First-principles data

DFT (r2SCAN) predicts that a (110) slab of SnNb₃H (Ama2, orthorhombic) has a workfunction of 3.97 eV. r2SCAN+rVV10 gives the (01-18) surface of Sc3SbTe2 (R-3m) a workfunction of 3.48 eV. DFT (r2SCAN) predicts that a (101̄0) slab of Cr₅Ba₅O₁₄ (P3̄m1, trigonal) has a workfunction of 3.32 eV. r2SCAN+rVV10 predicts that a (116) slab of Sn₂CdAs₂ (I4₁/amd, tetragonal) has a workfunction of 4.84 eV.